DFT results

## titanium in place of an molybdenum atom in amorphous Mo2C, avg. over sites
PBEsol on r2SCAN geometries results
remark: not checked against measurements; a learned potential made the glass; sites were chosen for an easy hop of the host's atom
binding energy with an adjacent molybdenum vacancy, positive when binding is favorable: 0.07 eV
energy barrier for hopping into an adjacent Mo vacancy: 0.59 eV
ΔE_a vs Mo self-diffusion, vacancy hop (barrier difference − binding): -0.47 eV